Compound  Symmetry  System  Theory  Remark  net magnetic moment μ [μB per atom]
D019 WCo3  P63/mmc  (0001) surface, 8.2 Å film  AM05  -  0.3
CrF2  P21/c, No. 14  -  PBEsol+U  -  1.3
Co(111) surface  Fm-3m, No. 225  10.0 Å film  LDA  -  1.6
MoV2NbO6  R3, No. 146  -  PBE  doubtful  0.3